DFT results

Q: What does r²SCAN+SOC give for the point defect Au_Mg (14-fold site) in Ag1 Ba4 Mg3 (P4/mmm) (1 in 12) (remark: doubtful: it includes the strain energy of another functional's geometry)?
A: The substitutional energy is -1.13 eV.

Task: estimate the r²SCAN+SOC result for the point defect Cd_Pd (7-fold site) in Pd8 Pt1 Sr3 (C2/m) (1 in 24) (remark: doubtful: it includes the strain energy of another functional's geometry).
Answer: substitutional energy -0.28 eV

Task: estimate the HSE06+D3(BJ) result for Nb substituting for Ta (site 2 of 2) in Ta2WMoSe8 (P3m1) (1 in 6) (remark: doubtful: it includes the strain energy of another functional's geometry).
Answer: substitutional energy -0.09 eV

Q: What does PET-OMat-S (machine-learned potential) give for Ca substituting for Mg in MgCo2P2 (I4/mmm) (1 in 5)?
A: The substitutional energy is -1.19 eV.

Q: What does hybrid DFT (HSE06) give for the point defect Ge_P in As1 In4 N2 P1 (P3m1) (1 in 4)?
A: The substitutional energy is 1.63 eV.

Task: estimate the DFT (r2SCAN) result for the point defect N_O (3-fold site) in ordered Hf0.75Ti0.25O2 (P-43m) (1 in 16).
Answer: substitutional energy 5.41 eV

Task: estimate the DFT (r2SCAN) result for Cd substituting for Ga (site 1 of 3) in Sc2In3Ga3N8 (P3m1) (1 in 12).
Answer: substitutional energy 3.06 eV

Q: What does optB88-vdW give for the point defect Sn_As (site 4 of 4) in Al1 As4 In6 P3 (Cm) (1 in 12) (remark: doubtful: it includes the strain energy of another functional's geometry)?
A: The substitutional energy is 0.32 eV.

Task: estimate the AM05 result for I substituting for Te in Ca4BiTe2Br (I4/mmm) (1 in 10) (remark: doubtful: it includes the strain energy of another functional's geometry).
Answer: substitutional energy 0.71 eV

Q: What does MS-B86bl give for the point defect Zn_Mn (next to 2 Ir and 10 Mn) in Ir1 Mn5 (P-62m) (1 in 30) (remark: doubtful: it includes the strain energy of another functional's geometry)?
A: The substitutional energy is 0.53 eV.

Task: estimate the hybrid DFT (HSE06) result for Al substituting for Zr in Zr2Si (I4/mcm) (1 in 16).
Answer: substitutional energy 1.45 eV

Task: estimate the DFT (r2SCAN) result for Pt substituting for Pd in La2Pd2In (P4/mbm) (1 in 12).
Answer: substitutional energy -0.71 eV

Task: estimate the mBEEF result for the point defect Ge_Sn in Cd1 O3 Sn1 (Pnma) (1 in 8) (remark: doubtful: it includes the strain energy of another functional's geometry).
Answer: substitutional energy 0.58 eV

Task: estimate the hybrid DFT (HSE06) result for the point defect Au_Pt in In1 La1 Pd1 Pt1 (P-6m2) (1 in 8).
Answer: substitutional energy 0.67 eV

Q: What does r²SCAN+SOC give for the point defect W_Ta (site 2 of 2) in C3 Si2 Ta1 (Cm) (1 in 6)?
A: The substitutional energy is 1.17 eV.

Q: What does rev-vdW-DF2 give for Zn substituting for Sn in 1T-SnSe2 (P-3m1) (1 in 9)?
A: The substitutional energy is 1.13 eV.

Q: What does DFT (PBEsol) give for the point defect Hf_Ti in C15 TiCr2 (1 in 8)?
A: The substitutional energy is 0.13 eV.

Q: What does DFT (PBEsol) give for Cd substituting for Zn in SrZnOTe (P21) (1 in 8)?
A: The substitutional energy is 0.42 eV.

Task: estimate the vdW-DF2 result for the point defect Ge_Sb in In1 Mg2 N4 Sb1 (Pmn2_1) (1 in 4) (remark: doubtful: it includes the strain energy of another functional's geometry).
Answer: substitutional energy 0.07 eV

Q: What does hybrid DFT (HSE06) give for the point defect Cd_Cu in infinite-layer CaCuO2 (1 in 8)?
A: The substitutional energy is 0.19 eV.

Q: What does SCAN+rVV10 give for Ta substituting for Ga in Ga2Te5 (I4/m) (1 in 8) (remark: doubtful: it includes the strain energy of another functional's geometry)?
A: The substitutional energy is 2.11 eV.

Task: estimate the SevenNet-0 (machine-learned potential) result for the point defect Cl_Se in ordered HgS0.5Se0.25Te0.25 (Pmm2) (1 in 4).
Answer: substitutional energy -0.74 eV

Q: What does DFT (r2SCAN) give for the point defect Hf_Ta in In2 Nb1 Se6 Ta2 (C2) (1 in 6) (remark: doubtful: the cells may differ in a second way, such as a distortion that only some of them made, so their differences needn't come from the stated change)?
A: The substitutional energy is -1.05 eV.

Q: What does DFT (r2SCAN) give for vanadium incorporated on the Sc sublattice in C1 Sc2 (P-3m1) (1 in 18)?
A: The substitutional energy is 0.85 eV.